DFT results

Crystal & Space group & System & Method & Remark & Substitution energy [eV] \\
\hline
Mo6CoAg & Pm-3 & In substituting for Ag, 1 in 4 & PET-OMat-S (machine-learned potential) & - & -0.57 \\
LaPd$_{4}$Se$_{2}$ & P4$_{2}$/mnm & substitutional sulfur impurity at the selenium site, 1 of 8 replaced & SCAN & doubtful: it includes the strain energy of another functional's geometry & -0.06 \\
Rb$_{2}$PtTe$_{2}$ & C2/m & substitutional iron impurity at the platinum site, 1 of 7 replaced & r²SCAN & - & 1.40 \\
TiCrC2 & P63/mmc & Si substituting for C, 1 in 16 & LDA & doubtful: it includes the strain energy of another functional's geometry & 2.60 \\
Yb$_{2}$InGe$_{2}$ & P4/mbm & substitutional cadmium impurity at the indium site, 1 of 6 replaced & SOGGA & doubtful: it includes the strain energy of another functional's geometry & 0.20 \\
orthorhombic BaSi$_{2}$ & Pnma & substitutional gold impurity at the silicon site (site 1 of 3), 1 of 32 replaced & HSE06 & - & 0.95 \\
TiMoN$_{2}$ & P-3m1 & substitutional oxygen impurity at the nitrogen site, 1 of 18 replaced & r²SCAN & - & -1.85 \\
La2Ir2Pt2P3 & I-4m2 & Se substituting for P (5-fold site), 1 in 12 & optPBE-vdW & doubtful: it includes the strain energy of another functional's geometry & 1.22 \\
Ti$_{2}$C & Fd-3m & substitutional lanthanum impurity at the titanium site, 1 of 32 replaced & optB88-vdW & doubtful: it includes the strain energy of another functional's geometry & 2.70 \\
HfTiTe4 & P-3m1 & As substituting for Te (site 2 of 4), 1 in 24 & rev-vdW-DF2 & - & 0.74 \\
MgPt2In & P4/mmm & Pb substituting for In, 1 in 8 & r2SCAN+SOC & - & 1.54 \\
Mn$_{2}$Zn$_{5}$Ga & Pbam & substitutional mercury impurity at the gallium site, 1 of 4 replaced & HSE06 & doubtful: it includes the strain energy of another functional's geometry & 0.49 \\